First-principles data

* low-cristobalite SiO2(101) (single-silanol coverage: 4.9 nm⁻²), band of the antisymmetric Si-O stretch of O bonded to two Si (one mode per cell) at the reacting site before the step O-SiMe3* + SiCl4 → O-SiCl3* + SiMe3Cl (earlier: SiMe3(NMe2) binds at O-H and loses NMe2 as HNMe2), 1.6 nm² cell: rev-vdW-DF2 (remark: such values missed their lab check in r2SCAN+rVV10) vibrational frequency in the harmonic approximation 1042 1/cm